When the mercury gallium tin phosphide HgGa₂SnP₄ in I4̄2m, #121 (temperature: 300, grain: 50) is calculated with Boltzmann equation in PET-MAD, on a structure that the potential relaxed and DFT didn't, the relative weight of the Wigner coherence term in κ_lat at 300 K (BTE with an ML interatomic potential) is 0.57 %, the 4ph share of the total scattering rate of heat-carrying phonons at 300 K (phonon BTE with an ML potential) is 15.9 %, the Λ50 at 300 K (phonon BTE, MLIP) is 115.5 nm, the lattice thermal conductivity along the a axis at 300 K from the Boltzmann transport equation with a machine learning interatomic potential is 10.94 W/mK, the κph,b (300 K, MLIP + BTE) is 10.94 W/mK and the lattice thermal conductivity κL in the c direction at 300 K from the phonon BTE with a machine learning interatomic potential is 8.21 W/mK. We ran Boltzmann equation in PET-MAD, on a structure that the potential relaxed and DFT didn't on the barium telluride BaTe in Fm3̄m, #225 (temperature: 300, grain: 50) and found that its relative weight of the Wigner coherence term in κ_lat at 300 K (BTE with an ML interatomic potential) is 0.59 %, its 4ph share of the total scattering rate of heat-carrying phonons at 300 K (phonon BTE with an ML potential) is 21.7 %, its Λ50 at 300 K (phonon BTE, MLIP) is 32.6 nm, its lattice thermal conductivity along the a axis at 300 K from the Boltzmann transport equation with a machine learning interatomic potential is 7.84 W/mK, its κph,b (300 K, MLIP + BTE) is 7.84 W/mK and its lattice thermal conductivity κL in the c direction at 300 K from the phonon BTE with a machine learning interatomic potential is 7.84 W/mK. When the rubidium lead oxide Rb₂Pb₂O₃ in I2₁3, #199 (temperature: 300) is calculated with Boltzmann equation in PET-MAD, on a structure that the potential relaxed and DFT didn't, the relative weight of the Wigner coherence term in κ_lat at 300 K (BTE with an ML interatomic potential) is 23.75 %, the 4ph share of the total scattering rate of heat-carrying phonons at 300 K (phonon BTE with an ML potential) is 14.6 %, the Λ50 at 300 K (phonon BTE, MLIP) is 22.5 nm, the lattice thermal conductivity along the a axis at 300 K from the Boltzmann transport equation with a machine learning interatomic potential is 0.83 W/mK, the κph,b (300 K, MLIP + BTE) is 0.83 W/mK and the lattice thermal conductivity κL in the c direction at 300 K from the phonon BTE with a machine learning interatomic potential is 0.83 W/mK. When the zinc beryllium sulfide ZnBe₄S₅ in I4̄, #82 (temperature: 300) is calculated with Boltzmann equation in PET-MAD, on a structure that the potential relaxed and DFT didn't, the relative weight of the Wigner coherence term in κ_lat at 300 K (BTE with an ML interatomic potential) is 0.56 %, the 4ph share of the total scattering rate of heat-carrying phonons at 300 K (phonon BTE with an ML potential) is 4.9 %, the Λ50 at 300 K (phonon BTE, MLIP) is 249.6 nm, the lattice thermal conductivity along the a axis at 300 K from the Boltzmann transport equation with a machine learning interatomic potential is 30.03 W/mK, the κph,b (300 K, MLIP + BTE) is 30.03 W/mK and the lattice thermal conductivity κL in the c direction at 300 K from the phonon BTE with a machine learning interatomic potential is 28.24 W/mK. We ran Boltzmann equation in PET-MAD, on a structure that the potential relaxed and DFT didn't on CuHgZnGaTe₄ in I4̄, #82 (temperature: 300) and found that its relative weight of the Wigner coherence term in κ_lat at 300 K (BTE with an ML interatomic potential) is 2.43 %, its 4ph share of the total scattering rate of heat-carrying phonons at 300 K (phonon BTE with an ML potential) is 18.5 %, its Λ50 at 300 K (phonon BTE, MLIP) is 99.7 nm, its lattice thermal conductivity along the a axis at 300 K from the Boltzmann transport equation with a machine learning interatomic potential is 2.69 W/mK, its κph,b (300 K, MLIP + BTE) is 2.69 W/mK and its lattice thermal conductivity κL in the c direction at 300 K from the phonon BTE with a machine learning interatomic potential is 2.52 W/mK. We ran Boltzmann equation in PET-OMat, on a structure that the potential relaxed and DFT didn't on the cadmium cobalt chromium oxide CdCoCr₄O₈ in F4̄3m, #216 (temperature: 300) and found that its relative weight of the Wigner coherence term in κ_lat at 300 K (BTE with an ML interatomic potential) is 3.00 %, its 4ph share of the total scattering rate of heat-carrying phonons at 300 K (phonon BTE with an ML potential) is 3.0 %, its Λ50 at 300 K (phonon BTE, MLIP) is 71.5 nm, its lattice thermal conductivity along the a axis at 300 K from the Boltzmann transport equation with a machine learning interatomic potential is 16.24 W/mK, its κph,b (300 K, MLIP + BTE) is 16.24 W/mK and its lattice thermal conductivity κL in the c direction at 300 K from the phonon BTE with a machine learning interatomic potential is 16.24 W/mK. When Bi₂TeO₆ in Pbca, #61 (temperature: 300) is calculated with Boltzmann equation in PET-MAD, on a structure that the potential relaxed and DFT didn't, the relative weight of the Wigner coherence term in κ_lat at 300 K (BTE with an ML interatomic potential) is 15.46 %, the 4ph share of the total scattering rate of heat-carrying phonons at 300 K (phonon BTE with an ML potential) is 7.9 %, the Λ50 at 300 K (phonon BTE, MLIP) is 7.0 nm, the lattice thermal conductivity along the a axis at 300 K from the Boltzmann transport equation with a machine learning interatomic potential is 3.41 W/mK, the κph,b (300 K, MLIP + BTE) is 3.94 W/mK and the lattice thermal conductivity κL in the c direction at 300 K from the phonon BTE with a machine learning interatomic potential is 1.59 W/mK. We ran Boltzmann equation in PET-MAD, on a structure that the potential relaxed and DFT didn't on the gold gallium telluride AuGaTe₂ in Ibam, #72 (temperature: 300) and found that its relative weight of the Wigner coherence term in κ_lat at 300 K (BTE with an ML interatomic potential) is 4.30 %, its 4ph share of the total scattering rate of heat-carrying phonons at 300 K (phonon BTE with an ML potential) is 16.7 %, its Λ50 at 300 K (phonon BTE, MLIP) is 13.4 nm, its lattice thermal conductivity along the a axis at 300 K from the Boltzmann transport equation with a machine learning interatomic potential is 2.17 W/mK, its κph,b (300 K, MLIP + BTE) is 0.34 W/mK and its lattice thermal conductivity κL in the c direction at 300 K from the phonon BTE with a machine learning interatomic potential is 1.94 W/mK. When ReNBr₂ in Imm2, #44 (temperature: 300) is calculated with Boltzmann equation in PET-MAD, on a structure that the potential relaxed and DFT didn't, the relative weight of the Wigner coherence term in κ_lat at 300 K (BTE with an ML interatomic potential) is 0.00 %, the 4ph share of the total scattering rate of heat-carrying phonons at 300 K (phonon BTE with an ML potential) is 13.0 %, the Λ50 at 300 K (phonon BTE, MLIP) is 41.7 nm, the lattice thermal conductivity along the a axis at 300 K from the Boltzmann transport equation with a machine learning interatomic potential is 17.47 W/mK, the κph,b (300 K, MLIP + BTE) is 0.38 W/mK and the lattice thermal conductivity κL in the c direction at 300 K from the phonon BTE with a machine learning interatomic potential is 7.47 W/mK. When LaSm₃O₄Te₂ in P4mm, #99 (temperature: 300) is calculated with Boltzmann equation in PET-OMat, on a structure that the potential relaxed and DFT didn't, the relative weight of the Wigner coherence term in κ_lat at 300 K (BTE with an ML interatomic potential) is 2.71 %, the 4ph share of the total scattering rate of heat-carrying phonons at 300 K (phonon BTE with an ML potential) is 8.7 %, the Λ50 at 300 K (phonon BTE, MLIP) is 18.0 nm, the lattice thermal conductivity along the a axis at 300 K from the Boltzmann transport equation with a machine learning interatomic potential is 9.11 W/mK, the κph,b (300 K, MLIP + BTE) is 9.11 W/mK and the lattice thermal conductivity κL in the c direction at 300 K from the phonon BTE with a machine learning interatomic potential is 2.12 W/mK. When the lithium copper arsenide Li₂CuAs in F4̄3m, #216 (temperature: 300) is calculated with Boltzmann equation in PET-MAD, on a structure that the potential relaxed and DFT didn't, the relative weight of the Wigner coherence term in κ_lat at 300 K (BTE with an ML interatomic potential) is 9.34 %, the 4ph share of the total scattering rate of heat-carrying phonons at 300 K (phonon BTE with an ML potential) is 14.6 %, the Λ50 at 300 K (phonon BTE, MLIP) is 7.8 nm, the lattice thermal conductivity along the a axis at 300 K from the Boltzmann transport equation with a machine learning interatomic potential is 2.80 W/mK, the κph,b (300 K, MLIP + BTE) is 2.80 W/mK and the lattice thermal conductivity κL in the c direction at 300 K from the phonon BTE with a machine learning interatomic potential is 2.80 W/mK. We ran Boltzmann equation in PET-MAD, on a structure that the potential relaxed and DFT didn't on Bi2Nb3Te5 in I-43m (temperature: 300) and found that its relative weight of the Wigner coherence term in κ_lat at 300 K (BTE with an ML interatomic potential) is 2.65 %, its 4ph share of the total scattering rate of heat-carrying phonons at 300 K (phonon BTE with an ML potential) is 1.7 %, its Λ50 at 300 K (phonon BTE, MLIP) is 83.5 nm, its lattice thermal conductivity along the a axis at 300 K from the Boltzmann transport equation with a machine learning interatomic potential is 5.76 W/mK, its κph,b (300 K, MLIP + BTE) is 5.76 W/mK and its lattice thermal conductivity κL in the c direction at 300 K from the phonon BTE with a machine learning interatomic potential is 5.76 W/mK. We ran Boltzmann equation in PET-MAD, on a structure that the potential relaxed and DFT didn't on chalcopyrite CuBS₂ (temperature: 300) and found that its relative weight of the Wigner coherence term in κ_lat at 300 K (BTE with an ML interatomic potential) is 2.43 %, its 4ph share of the total scattering rate of heat-carrying phonons at 300 K (phonon BTE with an ML potential) is 10.2 %, its Λ50 at 300 K (phonon BTE, MLIP) is 164.1 nm, its lattice thermal conductivity along the a axis at 300 K from the Boltzmann transport equation with a machine learning interatomic potential is 9.82 W/mK, its κph,b (300 K, MLIP + BTE) is 9.82 W/mK and its lattice thermal conductivity κL in the c direction at 300 K from the phonon BTE with a machine learning interatomic potential is 11.67 W/mK. We ran Boltzmann equation in PET-MAD, on a structure that the potential relaxed and DFT didn't on BiB3O6 in C2 (temperature: 300) and found that its relative weight of the Wigner coherence term in κ_lat at 300 K (BTE with an ML interatomic potential) is 6.49 %, its 4ph share of the total scattering rate of heat-carrying phonons at 300 K (phonon BTE with an ML potential) is 16.6 %, its Λ50 at 300 K (phonon BTE, MLIP) is 17.2 nm, its lattice thermal conductivity along the a axis at 300 K from the Boltzmann transport equation with a machine learning interatomic potential is 7.38 W/mK, its κph,b (300 K, MLIP + BTE) is 3.35 W/mK and its lattice thermal conductivity κL in the c direction at 300 K from the phonon BTE with a machine learning interatomic potential is 3.17 W/mK. We ran Boltzmann equation in PET-MAD, on a structure that the potential relaxed and DFT didn't on the gallium aluminum oxide Ga₃Al₉O₁₇ in Cm, #8 (temperature: 300) and found that its relative weight of the Wigner coherence term in κ_lat at 300 K (BTE with an ML interatomic potential) is 19.96 %, its 4ph share of the total scattering rate of heat-carrying phonons at 300 K (phonon BTE with an ML potential) is 6.1 %, its Λ50 at 300 K (phonon BTE, MLIP) is 8.8 nm, its lattice thermal conductivity along the a axis at 300 K from the Boltzmann transport equation with a machine learning interatomic potential is 4.84 W/mK, its κph,b (300 K, MLIP + BTE) is 4.37 W/mK and its lattice thermal conductivity κL in the c direction at 300 K from the phonon BTE with a machine learning interatomic potential is 1.67 W/mK. When the nickel palladium oxide NiPdO₂ in Pmmm, #47 (temperature: 300) is calculated with Boltzmann equation in PET-MAD, on a structure that the potential relaxed and DFT didn't, the relative weight of the Wigner coherence term in κ_lat at 300 K (BTE with an ML interatomic potential) is 0.00 %, the 4ph share of the total scattering rate of heat-carrying phonons at 300 K (phonon BTE with an ML potential) is 6.0 %, the Λ50 at 300 K (phonon BTE, MLIP) is 176.0 nm, the lattice thermal conductivity along the a axis at 300 K from the Boltzmann transport equation with a machine learning interatomic potential is 102.95 W/mK, the κph,b (300 K, MLIP + BTE) is 129.80 W/mK and the lattice thermal conductivity κL in the c direction at 300 K from the phonon BTE with a machine learning interatomic potential is 94.96 W/mK. We ran Boltzmann equation in PET-MAD, on a structure that the potential relaxed and DFT didn't on the barium bismuth oxide BaBi₂O₆ in P3̄1m, #162 (temperature: 300) and found that its relative weight of the Wigner coherence term in κ_lat at 300 K (BTE with an ML interatomic potential) is 3.84 %, its 4ph share of the total scattering rate of heat-carrying phonons at 300 K (phonon BTE with an ML potential) is 5.7 %, its Λ50 at 300 K (phonon BTE, MLIP) is 24.3 nm, its lattice thermal conductivity along the a axis at 300 K from the Boltzmann transport equation with a machine learning interatomic potential is 5.19 W/mK, its κph,b (300 K, MLIP + BTE) is 5.19 W/mK and its lattice thermal conductivity κL in the c direction at 300 K from the phonon BTE with a machine learning interatomic potential is 2.54 W/mK. We ran Boltzmann equation in PET-MAD, on a structure that the potential relaxed and DFT didn't on the sodium iridium selenide NaIrSe₂ in R3̄m, #166 (temperature: 300) and found that its relative weight of the Wigner coherence term in κ_lat at 300 K (BTE with an ML interatomic potential) is 2.12 %, its 4ph share of the total scattering rate of heat-carrying phonons at 300 K (phonon BTE with an ML potential) is 11.3 %, its Λ50 at 300 K (phonon BTE, MLIP) is 20.4 nm, its lattice thermal conductivity along the a axis at 300 K from the Boltzmann transport equation with a machine learning interatomic potential is 6.84 W/mK, its κph,b (300 K, MLIP + BTE) is 6.84 W/mK and its lattice thermal conductivity κL in the c direction at 300 K from the phonon BTE with a machine learning interatomic potential is 1.51 W/mK. We ran Boltzmann equation in PET-MAD, on a structure that the potential relaxed and DFT didn't on Tl₂Pt₃Sb₂O₁₂ in C2/m, #12 (temperature: 300) and found that its relative weight of the Wigner coherence term in κ_lat at 300 K (BTE with an ML interatomic potential) is 3.00 %, its 4ph share of the total scattering rate of heat-carrying phonons at 300 K (phonon BTE with an ML potential) is 12.0 %, its Λ50 at 300 K (phonon BTE, MLIP) is 188.7 nm, its lattice thermal conductivity along the a axis at 300 K from the Boltzmann transport equation with a machine learning interatomic potential is 70.02 W/mK, its κph,b (300 K, MLIP + BTE) is 59.78 W/mK and its lattice thermal conductivity κL in the c direction at 300 K from the phonon BTE with a machine learning interatomic potential is 1.80 W/mK. When the sodium thallium zinc oxide NaTlZn₃O₄ in P2₁/c, #14 (temperature: 300) is calculated with Boltzmann equation in PET-MAD, on a structure that the potential relaxed and DFT didn't, the relative weight of the Wigner coherence term in κ_lat at 300 K (BTE with an ML interatomic potential) is 48.39 %, the 4ph share of the total scattering rate of heat-carrying phonons at 300 K (phonon BTE with an ML potential) is 10.5 %, the Λ50 at 300 K (phonon BTE, MLIP) is 1.8 nm, the lattice thermal conductivity along the a axis at 300 K from the Boltzmann transport equation with a machine learning interatomic potential is 0.79 W/mK, the κph,b (300 K, MLIP + BTE) is 0.76 W/mK and the lattice thermal conductivity κL in the c direction at 300 K from the phonon BTE with a machine learning interatomic potential is 0.96 W/mK. We ran Boltzmann equation in PET-MAD, on a structure that the potential relaxed and DFT didn't on K7NaPb2Ge6 in Pa-3 (temperature: 300) and found that its relative weight of the Wigner coherence term in κ_lat at 300 K (BTE with an ML interatomic potential) is 64.34 %, its 4ph share of the total scattering rate of heat-carrying phonons at 300 K (phonon BTE with an ML potential) is 4.7 %, its Λ50 at 300 K (phonon BTE, MLIP) is 5.0 nm, its lattice thermal conductivity along the a axis at 300 K from the Boltzmann transport equation with a machine learning interatomic potential is 0.19 W/mK, its κph,b (300 K, MLIP + BTE) is 0.19 W/mK and its lattice thermal conductivity κL in the c direction at 300 K from the phonon BTE with a machine learning interatomic potential is 0.19 W/mK. We ran Boltzmann equation in PET-OMat, on a structure that the potential relaxed and DFT didn't on the thorium vanadium oxide ThV₂O₆ in C2/m, #12 (temperature: 300) and found that its relative weight of the Wigner coherence term in κ_lat at 300 K (BTE with an ML interatomic potential) is 7.04 %, its 4ph share of the total scattering rate of heat-carrying phonons at 300 K (phonon BTE with an ML potential) is 6.7 %, its Λ50 at 300 K (phonon BTE, MLIP) is 45.4 nm, its lattice thermal conductivity along the a axis at 300 K from the Boltzmann transport equation with a machine learning interatomic potential is 4.30 W/mK, its κph,b (300 K, MLIP + BTE) is 6.13 W/mK and its lattice thermal conductivity κL in the c direction at 300 K from the phonon BTE with a machine learning interatomic potential is 4.52 W/mK. When the copper aluminum sulfide CuAlS₂ in P4̄m2, #115 (temperature: 300) is calculated with Boltzmann equation in PET-MAD, on a structure that the potential relaxed and DFT didn't, the relative weight of the Wigner coherence term in κ_lat at 300 K (BTE with an ML interatomic potential) is 1.17 %, the 4ph share of the total scattering rate of heat-carrying phonons at 300 K (phonon BTE with an ML potential) is 19.9 %, the Λ50 at 300 K (phonon BTE, MLIP) is 121.2 nm, the lattice thermal conductivity along the a axis at 300 K from the Boltzmann transport equation with a machine learning interatomic potential is 9.75 W/mK, the κph,b (300 K, MLIP + BTE) is 9.75 W/mK and the lattice thermal conductivity κL in the c direction at 300 K from the phonon BTE with a machine learning interatomic potential is 6.09 W/mK. We ran Boltzmann equation in PET-MAD, on a structure that the potential relaxed and DFT didn't on Si₅C₂N₄ in Cm, #8 (temperature: 300, grain: 20) and found that its relative weight of the Wigner coherence term in κ_lat at 300 K (BTE with an ML interatomic potential) is 0.08 %, its 4ph share of the total scattering rate of heat-carrying phonons at 300 K (phonon BTE with an ML potential) is 1.1 %, its Λ50 at 300 K (phonon BTE, MLIP) is 514.4 nm, its lattice thermal conductivity along the a axis at 300 K from the Boltzmann transport equation with a machine learning interatomic potential is 211.86 W/mK, its κph,b (300 K, MLIP + BTE) is 195.99 W/mK and its lattice thermal conductivity κL in the c direction at 300 K from the phonon BTE with a machine learning interatomic potential is 199.83 W/mK.